First-principles data

[HSE06@PBE] chalcopyrite CdGeP2 (space group I-42d), (110) surface, 8.1 Å film: E_vac − E_CBM = 4.23 eV; vs experiment: CdGeP2 (chalcopyrite, I-42d): electron affinity 3.98 eV
[DFT-PBE] (100) Cs2Se3 surface (space group Cmc2_1, No. 36), d_slab = 16.2 Å: ionization potential = 4.39 eV
[DFT-PBE] (100) YScN2 surface (space group P4/nmm, No. 129), d_slab = 8.4 Å: ionization potential = 2.79 eV
[DFT-PBE] In2Ga4PAs5 (space group Pm, No. 6), Ti-on-In substitution (Ti_In) (next to 2 As and 2 P), site fraction 1/4 (remark: doubtful): energy of substitution = 0.08 eV